Q: What does r2SCAN meta-GGA give for SrPdZrS3 [P21/m, monoclinic]?
A: The shear modulus is 21.0 GPa, the Young's modulus is 57.3 GPa, the Poisson ratio is 0.36, the density is 5.01 g/cm³, the hydrostatic bulk modulus is 67.8 GPa and the universal anisotropy index is 12.

Q: What does r2SCAN meta-GGA give for CuRuO(AsO4) [P-1, triclinic]?
A: The shear modulus is 56.1 GPa, the Young's modulus is 148 GPa, the Poisson ratio is 0.32, the density is 5.95 g/cm³, the hydrostatic bulk modulus is 128 GPa and the universal anisotropy index is 0.90.